DFT results

## monoclinic ZrO₂, Sc-on-Zr substitution next to an O vacancy, charge 0, spin 1/2, on the O site with 3 Zr at a mean 2.09 Å, about C1 symmetry, nucleus: Zr with 6 O at 2.04 to 2.26 Å, 3.45 Å from the atom with the most spin
r2SCAN on HSE06 geometries results
remark: hardly checked against measurements for such a metal; much of the isotropic part may be the PAW potential's error; the isotropic part is numerically unsure by about 3 MHz; the orbital term is left out, and may be large; the isotropic part lacks core polarization; in a test radical the isotropic part was over 25% off the all-electron value
isotropic ⁹¹Zr hyperfine coupling a: -39.7 MHz

## HfZrO₄ [Pc], Al-on-Hf substitution next to a H interstitial defect, polar orthorhombic phase, Hf and Zr in alternate (001) planes, charge -1, spin 1/2, about C1 symmetry, nucleus: Zr with 7 O at 2.07 to 2.25 Å, 3.54 Å from the atom with the most spin
PBEsol on HSE06 geometries results
remark: hardly checked against measurements for such a metal; this charge is never the stable one; much of the isotropic part may be the PAW potential's error; the isotropic part is numerically unsure by about 3 MHz; the orbital term is left out, and may be large; the isotropic part lacks core polarization
isotropic ⁹¹Zr hyperfine coupling a: -12.0 MHz